Calculated properties

Within r2SCAN+rVV10, PtSn3O5 (P21/c) is found to have an E_f of -1.65 eV atom⁻¹.

LuCrCoSi2 (P4/nmm) (j: 0.72, double counting: fixed, bands: pbesol, kelvin: 600) was studied in PBEsol+DMFT at 600 K with J = 0.72 eV and a fixed double counting, paramagnetic, where its gap in the paramagnetic DMFT spectral function equals 0.0 eV, its effective mass enhancement from dynamical mean-field theory equals 3.15, its linear specific-heat coefficient γ (DMFT, per f.u.) equals 37.8 mJ/(mol K²), its largest screened local moment along one axis from paramagnetic DMFT equals 1.77 Bohr magnetons and its max. local √⟨m_z²⟩ (DMFT) equals 2.65 Bohr magnetons.